Calculated properties

Ta4Co4Si7 (I4/mmm) by DFT-r2SCAN => shear modulus 141 GPa, Young's modulus 354 GPa, Poisson ratio 0.25, density 10 g/cm³, hydrostatic bulk modulus 237 GPa, universal anisotropy index 0.05
3R-CuScO₂ by DFT-r2SCAN => field gradient Vzz (Cu) -8.52 ×10²¹ V/m², field gradient's asymmetry (Cu) 0.00, quadrupole coupling size (Cu) 45.3 MHz, highest NQR line (Cu) 22.7 MHz, field gradient Vzz (Sc) 3.80 ×10²¹ V/m², field gradient's asymmetry (Sc) 0.00
Na₂Nb₂(P₂O₇)₃ (No. 176) by DFT-r2SCAN => formation energy -2.5 eV/atom
Cs3Cd2Cl7 (I4/mmm) by r2SCAN+rVV10 => electron mass (in the ab plane) 0.36 m_e, electron mass (along c) 1.7 m_e
Y3Pd4 (R-3) by DFT-r2SCAN => mean Bader basin volume (Y) 15.0 Å³, mean Bader basin volume (Pd) 24.7 Å³
BaAu9Sb2 (R-3m) by DFT-r2SCAN => interband ε2 (3 eV) 9.8, interband ε2 (5 eV) 5.1
C₃₂H₂₈Br₂N₈O₂ (No. 2) by r2SCAN+rVV10 => formation energy 0.0 eV/atom
CsNdZnTe₃ (No. 63) by r2SCAN+rVV10 shifted to the HSE06 gap => refractive index at 589 nm (along a) 3.09, refractive index at 589 nm (along b) 2.66, refractive index at 589 nm (along c) 2.93